Q: What does r²SCAN+rVV10 give for a (110) slab of KAlTe2 (potassium aluminum telluride) in I4/mcm?
A: The ionization potential (IP) is 3.41 eV.

Q: What does r²SCAN give for ZnHfN2 (zinc hafnium nitride) in P3m1?
A: The enthalpy of formation is -1.17 eV per atom.

Q: What does r²SCAN give for a (110) slab of MnGa4 intermetallic in Im-3m?
A: The surface energy per unit area is 1.31 J/m^2.

Task: estimate the r²SCAN result for Lu2WO6 (lutetium tungsten oxide) in P2/c.
Answer: minimum swap energy ΔE_swap over pairs of unlike atoms 2.58 eV